Simulation summary

Calculations on LaHgPO (space group P4/nmm, no. 129) with DD-RSH-CAM yield a theoretical energy band gap of 1.17 eV.

Calculations on Sc4O2SbTe (space group P-6m2, no. 187) with DFT (PBEsol) yield a theoretical energy band gap of 0.00 eV.